When Cs1 Mo3 Ni2 O12 Tl1 (P213, no. 198) is calculated with r2SCAN+U, the incompressibility is 47 GPa.

When As2 Br3 Zn4 (Pa-3, no. 205) is calculated with DFT (r2SCAN), the incompressibility is 41 GPa.

When Ge1 Li1 Nb1 O5 (Pnma, no. 62) is calculated with r2SCAN+rVV10, the incompressibility is 109 GPa.

We ran r2SCAN+rVV10 on As6 Cs5 I1 (P-6m2, no. 187) and found that its incompressibility is 17 GPa.

When BiCuS2 (Pnma) is calculated with r2SCAN+rVV10, the incompressibility is 61 GPa.

When YAlF6 (Fm-3m) is calculated with DFT (r2SCAN), the incompressibility is 100 GPa.

We ran DFT (r2SCAN) on O3 Ra1 Tc1 (P63/mmc, no. 194) and found that its incompressibility is 113 GPa.

When Ac4 As1 S3 (Cmmm, no. 65) is calculated with DFT (r2SCAN), the incompressibility is 74 GPa.

When thallium metaborate (P41, no. 76) is calculated with DFT (r2SCAN), the incompressibility is 22 GPa.

We ran r2SCAN+rVV10 on gallium(II) sulfide (R-3m, no. 166) and found that its incompressibility is 36 GPa. In experiments on GaS (P63/mmc), the bulk modulus is 37 GPa.

We ran DFT (r2SCAN) on PtZn4 (I4/m) and found that its incompressibility is 135 GPa.

When As3 Sc7 Se6 (P4/mmm, no. 123) is calculated with DFT (r2SCAN), the incompressibility is 76 GPa.

When LiCu2Mn5Te8 (P-4m2) is calculated with DFT (r2SCAN), the incompressibility is 40 GPa.

When Ba3LaAlSiO8 (Pc) is calculated with DFT (r2SCAN), the incompressibility is 74 GPa.

When Cs2KGaOS2 (P21/c) is calculated with DFT (r2SCAN), the incompressibility is 19 GPa.

We ran r2SCAN+D4 on Ga1 Ge1 Te3 (R3m, no. 160) and found that its incompressibility is 28 GPa.

We ran DFT (r2SCAN) on C4 Mo1 Ti3 (Cmmm, no. 65) and found that its incompressibility is 288 GPa.

When Sc4OsCl4 (C2/c) is calculated with r2SCAN+rVV10, the incompressibility is 59 GPa.

We ran DFT (r2SCAN) on Br3 Cd1 K1 (R-3, no. 148) and found that its incompressibility is 21 GPa.

We ran DFT (r2SCAN) on Cs8 Hg1 In10 (P4/nnc, no. 126) and found that its incompressibility is 11 GPa.

We ran DFT (r2SCAN) on Nb3Sb2Te5 (I-43m) and found that its incompressibility is 98 GPa.

We ran DFT (r2SCAN) on Sc4Rh3Ir (P4/mmm) and found that its incompressibility is 158 GPa.

We ran DFT (r2SCAN) on Mg2HfAlB8 (P6/mmm) and found that its incompressibility is 182 GPa.

When Bi1 Cu1 O2 (Pbca, no. 61) is calculated with r2SCAN+U, the incompressibility is 37 GPa.